[DFT-r2SCAN] PdPt3Ga2Al2 [P21]: ΔEf = -0.9 eV/atom
[VASP (PBE)] B in Si(001) under +2.5% strain exposed to As at Δμ_As = −0.66 eV: chemical potential Δμ at clearing = -0.829 eV, average surface stress = 1.73 N/m, distance to the nearest phase boundary = 0.14 eV, E_seg = -0.320 eV
[r2SCAN+rVV10] ordered Hg0.5Cd0.25Zn0.25S [R3m]: atomic volume = 24 Å³/atom
[DFT-PBE] ThCr2Ge2C [P4/mmm]: atomic volume = 15 Å³/atom
[HSE06+D3] Al2CO [P-4m2]: calculated band gap Eg = 2.0 eV
[DFT-r2SCAN] Ra2Rh5B4 [Fmmm]: ΔEf = -0.4 eV/atom
[DFT-r2SCAN] PrHoAl4 [Immm]: ΔEf = -0.5 eV/atom
[DFT-r2SCAN] Mn2CoGe2 [P-6m2]: mass density = 7.14 g/cm3, cohesion energy = 3.95 eV/atom, DOS(EF) = 0.412 per eV per atom